{"formula": "amorphous InGaZnO₄ cooled from the melt at 270 K/ps", "case": "O atom (bonded to 2 In and 2 Zn; 3.19 Å from the defect) at interstitial H (charge -1; as a hydroxyl; nearest metals Zn at 2.5 Å, Ga at 2.8 Å, In at 2.9 Å, Zn at 3.0 Å and Ga at 3.1 Å)", "xc": "HSE06 on r2SCAN geometries", "remark": "such values missed their lab check; a learned potential made the glass; metals trap two of the electrons, and in HSE06 such forms are almost never as stable as charge +1; includes a lasting rearrangement of the glass", "C_Q(¹⁷O) [MHz]": 1.82}